Computed values

According to GGA-PBEsol, a (110) slab of Ni2AuSn (roughly 9 Å in thickness, outermost Sn sites occupied by Sb) has an average nearest-neighbor distance ⟨dNN⟩ of 2.579 Å, a vertical height h between the lowest and highest atoms of 7.154 Å and a nearest-neighbor distance between a substituted site and the rest of the film of 2.611 Å.